Calculated properties

We ran HSE on AcZnPO [P4/nmm] and found that its length of lattice vector a is 4.119 Å, its c lattice constant is 9.185 Å, its density is 7.234 g/cm^3, its average nearest-neighbor distance is 2.473 Å and its minimum atomic pair distance r_min is 2.441 Å.
We ran r²SCAN on Sc2RhGa8 [Cmmm] and found that its length of lattice vector a is 5.841 Å, its b is 5.888 Å and its c lattice constant is 10.76 Å.
We ran r²SCAN on MgLu2Ge2 [P4/mbm] and found that its length of lattice vector a is 7.108 Å, its c lattice constant is 4.131 Å, its density is 8.268 g/cm^3, its average nearest-neighbor distance is 2.711 Å and its minimum atomic pair distance r_min is 2.502 Å.
When the Br_Se defect in Cu2CdSnS2Se2 [C2] (on 1 of 8 sublattice sites) is calculated with r²SCAN, the length of lattice vector a is 12.57 Å, the b is 5.729 Å, the c lattice constant is 5.734 Å, the mean dopant–neighbour distance over the 4 closest atoms is 2.780 Å and the per-atom volume change ΔV/V_0 is 1.520 %.
We ran r²SCAN on the P_As defect in CaNi2SiAs [I4mm] (on 1 of 5 sublattice sites) and found that its length of lattice vector a is 3.982 Å, its c lattice constant is 9.700 Å, its mean dopant–neighbour distance over the 5 closest atoms is 2.286 Å and its per-atom volume change ΔV/V_0 is -1.264 %.
When the S_Br defect in vacancy-ordered double perovskite Cs2TeBr6 (on 1 of 24 sublattice sites) is calculated with r²SCAN, the length of lattice vector a is 11.02 Å, the mean separation between the doped site and its nearest neighbour (NN) is 2.280 Å and the per-atom volume change ΔV/V_0 is -1.291 %.
When C substituting for B in Sc3TlB [R-3m] (1 in 7) is calculated with r²SCAN, the length of lattice vector a is 6.583 Å, the c lattice constant is 8.053 Å, the mean dopant–neighbour distance over the 6 closest atoms is 2.283 Å and the per-atom volume change ΔV/V_0 is -1.337 %.
We ran r²SCAN on a 2D sheet of Sn3Se2S4 and found that its length of lattice vector a is 6.451 Å, its b is 11.17 Å, its average nearest-neighbor distance is 2.600 Å, its height difference Δz between the highest and lowest atoms is 3.214 Å and its mean Se–neighbor distance (3 nearest neighbors) is 2.701 Å.
We ran GGA-PBEsol on IrCo14Pt [P4/mmm] and found that its length of lattice vector a is 5.005 Å and its c lattice constant is 7.034 Å.
We ran r²SCAN on the Cu_Pd defect (site 1 of 3) in Ca6Pd5 [C2/m] (on 1 of 15 sublattice sites) and found that its length of lattice vector a is 8.607 Å, its b is 14.88 Å, its c lattice constant is 4.961 Å, its mean dopant–neighbour distance over the 8 closest atoms is 3.064 Å and its per-atom volume change ΔV/V_0 is 0.228 %.
We ran GGA-PBEsol on a vanadium dopant on a U site in USiS [P4/nmm] (on 1 of 8 sublattice sites) and found that its length of lattice vector a is 3.659 Å, its c lattice constant is 7.895 Å, its mean dopant–neighbour distance over the 9 closest atoms is 2.676 Å and its per-atom volume change ΔV/V_0 is -2.028 %.
When CrNi3 [P63/mmc] is calculated with r²SCAN, the length of lattice vector a is 4.985 Å and the c lattice constant is 4.068 Å.
When Cu substituting for Co in SrVCoP2 [I-4m2] (1 in 5) is calculated with r²SCAN, the length of lattice vector a is 3.841 Å, the c lattice constant is 12.20 Å, the mean dopant–neighbour distance over the 4 closest atoms is 2.382 Å and the per-atom volume change ΔV/V_0 is 0.763 %.
When Zr2TiVS8 [P2/m] is calculated with r²SCAN+D3(BJ), the length of lattice vector a is 6.112 Å, the b is 3.520 Å and the c lattice constant is 11.44 Å.
We ran r²SCAN on Sc4Zn [I4/mmm] and found that its length of lattice vector a is 3.272 Å, its c lattice constant is 21.12 Å, its density is 3.602 g/cm^3, its average nearest-neighbor distance is 3.032 Å and its minimum atomic pair distance r_min is 2.872 Å.
We ran GGA-PBEsol on Ca2ZnTeO6 [R3] and found that its length of lattice vector a is 5.545 Å and its c lattice constant is 13.46 Å.
We ran r²SCAN on Zr10Ga6N [P-31m] and found that its length of lattice vector a is 8.087 Å and its c lattice constant is 5.703 Å.
We ran r²SCAN on Sc6In2O [Fm-3m] and found that its length of lattice vector a is 8.974 Å.
When the Mn_Ru defect in SrRuNiO6 [P312] (x_Mn = 25%) is calculated with GGA-PBEsol, the length of lattice vector a is 4.971 Å, the c lattice constant is 5.298 Å, the mean dopant–neighbour distance over the 6 closest atoms is 1.830 Å and the per-atom volume change ΔV/V_0 is -1.523 %.
We ran HSE on Lu4Hf3O12 [P-1] and found that its length of lattice vector a is 6.244 Å, its b is 6.271 Å, its c lattice constant is 6.458 Å, its density is 9.815 g/cm^3, its average nearest-neighbor distance is 2.097 Å and its minimum atomic pair distance r_min is 2.044 Å.
When the Cl_S defect in LaYPS [R3m] (on 1 of 7 sublattice sites) is calculated with r²SCAN, the length of lattice vector a is 4.085 Å, the c lattice constant is 20.26 Å, the mean dopant–neighbour distance over the 6 closest atoms is 3.030 Å and the per-atom volume change ΔV/V_0 is 0.279 %.
We ran r²SCAN on P substituting for Se (next to 2 Cd, 1 Hg and 1 Zn) in Cd3Hg3Zn2Se8 [Cmm2] (1 in 16) and found that its length of lattice vector a is 8.457 Å, its b is 8.482 Å, its c lattice constant is 12.12 Å, its mean dopant–neighbour distance over the 4 closest atoms is 2.448 Å and its per-atom volume change ΔV/V_0 is -0.966 %.
We ran r²SCAN on CrPt6Sb [P4/mmm] and found that its length of lattice vector a is 3.962 Å and its c lattice constant is 8.019 Å.
We ran r²SCAN on S substituting for Ge in B20 RuGe [P213] (1 in 16) and found that its length of lattice vector a is 4.864 Å, its mean dopant–neighbour distance over the 13 closest atoms is 2.806 Å and its per-atom volume change ΔV/V_0 is 0.622 %.